First-principles data

[DFT (r2SCAN)] Ni2InBi (space group P-6m2), Ge substituting for Bi (site 1 of 2), 1 in 9: D(E) averaged from about 0.4 eV below to about 0.4 eV above E_F = 0.610 states/eV per atom
[DFT (r2SCAN)] kesterite Cu₂ZnGeS₄ (space group #82), Ag atom occupying a Zn lattice site, 1/4 substitution: substitution energy = 1.77 eV
[HSE03] Ba₂PdZn₃Ga₄ (space group #115): D(E) averaged from about 0.4 eV below to about 0.4 eV above E_F = 0.421 states/eV per atom
[DFT (PBEsol)] Sn₃Si₃N₈ (space group #44) (remark: doubtful: two programs disagree under PBEsol): formation energy per atom = -0.32 eV per atom
[DFT (PBEsol)] RbBr2Cl (space group Cm), (010) surface, 7.7 Å film: electron affinity (EA) = 3.91 eV
[r2SCAN+rVV10] MnFeGe (space group #59): D(E) averaged from about 0.4 eV below to about 0.4 eV above E_F = 0.474 states/eV per atom, spin polarization near the Fermi level = -32.85 %, maximum site-projected spin moment = 3.359 μB
[rVV10] CrSCl (space group #156), nanosheet, 2-layer: maximum site-projected spin moment = 2.939 μB, magnetocrystalline anisotropy energy E_MCA (positive favors an easy axis) = 0.020 meV per atom, areal magnetocrystalline anisotropy energy density of the film (easy axis positive) = 0.189 mJ/m², orbital magnetic moment of the most magnetic element = -0.018 μB
[hybrid DFT (HSE06)] Ba₂CaTeO₆, (110)-cut slab, ~12 Å thick, outermost O replaced by S: computed E_g = 1.79 eV